| crystal | symmetry | case | theory | result |
|---|---|---|---|---|
| Co2NbAl | P63/mmc | (21-30) surface | r2SCAN | work function 4.47 eV |
| NaTaN2 | Pna21 | - | r²SCAN+rVV10 | shear modulus 38 GPa; Young's modulus 97 GPa |
| NaNi2ScO6 | Cc | - | r²SCAN+U+rVV10 | energy of formation -1.66 eV per atom |
| BaCoGeO | P4/nmm | compare: mixture | RPBE | volume in RPBE 18.48 Å³ per atom; formation energy in RPBE -1.199 eV per atom; largest moment on an atom in RPBE 0.00 μB |